Calculated properties

Q: What does r2SCAN+rVV10 give for the ligand transfer F* + AlCl(CH3)2 → CH3* + AlFCl(CH3), which hands CH3 to a top In atom (originally bonded to 3 O and 3 F) on fluorinated bixbyite In₂O₃(111) with 3.4 F/nm² (surface area of 1.78 nm² per cell) (remark: not checked against measurements; the reagent may bind far more strongly at the surface's O)?
A: The initial-state adsorption energy E_ads (negative values indicate binding) is -2.35 eV.

Q: What does PBEsol + defect scattering theory give for the O–vacancy complex (Oᵢ–Vac_{Al}) in AlPd (P2₁3) (remark: not checked against measurements; only metastable, as the same atoms are lower as a pair)?
A: The Δρ0/c in the dilute limit is 71.3 μΩ cm per at.%.

Task: estimate the r²SCAN result for an In atom (bonded to 5 O; 2.21 Å from the defect) at an O vacancy holding two H (charge 0; as two H on metals; the missing O was bonded to 3 In; nearest metals In at 1.8 Å, In at 2.2 Å, In at 2.3 Å, In at 3.1 Å and In at 3.3 Å) in amorphous In-Zn-O with In:Zn = 5:1 (remark: not checked against measurements; a learned potential made the glass; includes a lasting rearrangement of the glass; with the core hole its sign may differ).
Answer: initial-state In 1s core-level shift (CLS) from the mean In binding energy in the defect-free film 0.47 eV and In 1s binding energy shift in the initial-state approximation, relative to the same atom without the defect 0.27 eV

Task: estimate the r2SCAN ΔSCF result for Ca on Al's site next to Hf on Al's site in alpha-Al2O3 (R-3c) (charge -2, atom: O with 2 Al at 1.82 Å, 1 Ca at 2.08 Å and 1 Hf at 2.09 Å, 2.1 Å from the defect) (remark: such values missed their lab check).
Answer: ΔEB(O 1s) relative to the perfect crystal -2.02 eV, initial-state O 1s binding-energy shift with respect to the pristine crystal -1.89 eV and final-state relaxation contribution to the O 1s BE shift from the perfect-lattice value -0.13 eV

Q: What does HSE give for V_O near the a-HfO₂/a-Al₂O₃ interface (a-Al₂O₃ side, 0.9 Å from interface 1, local coordination 2 Al + 1 Hf, Fermi level at the valence band maximum of a-HfO₂, O₂ molecule reference) (remark: one site in one model; not checked against measurements)?
A: The E^f (q = +1) is 3.26 eV and the E^f (q = 0) is 6.63 eV.

Task: estimate the GGA-PBEsol result for the band of the O-H stretch of weakly hydrogen-bonded OH bonded to Hf and Si (one mode per cell) at the reacting site after the step O-HfCl3* + H2Se → O-HfCl2(SeH)* + HCl (earlier: HfCl4 binds at O-H and loses Cl as HCl) on low-cristobalite SiO₂(101) (single-silanol coverage: 4.9 nm⁻²) (in-plane cell area of 1.6 nm²) (remark: such values missed their lab check in r2SCAN+rVV10; the product may have lower forms).
Answer: wave number (harmonic) 3289 cm-1

Q: What does r2SCAN ΔSCF on r2SCAN+rVV10 geometries give for a surface Ta atom (bonded to 5 N, and to S of the adsorbate; 0.6 Å below the adsorbate-free surface's top heavy atom) beside intact adsorbed BuSH on clean c-TaN(100) with a distorted structure (at a coverage of 0.65/nm²) (remark: its lab check passed, but had no case like this; the thin slab distorts; the surface is metastable, as it has a lower form; the slab is probably too thin, so it may be 0.4 eV off)?
A: The Ta 4f7/2 binding energy shift relative to the substrate peak is -0.19 eV, the Ta 4f7/2 core-level shift excluding final-state screening, relative to the same line of the substrate is -0.29 eV and the final-state contribution to the Ta 4f7/2 core-level shift relative to the substrate peak is 0.10 eV.

Task: estimate the ωB97M-V/SMD//B3LYP-D4 result for the aqueous cleavage of the Si-O bond of Si(OH)F2-OH by F⁻ with NH4⁺ (3 further explicit waters, etchant at 1 mol/L, its parts already together, associative path) (remark: this method missed its lab check; the change with temperature is unreliable).
Answer: Gibbs free energy barrier at 80 °C (largest rise from the reactants or any preceding minimum) 55.8 kJ/mol and log₁₀(k_TST/s⁻¹) per bond (80 °C, [preassociated etchant] = 1 M) 4.6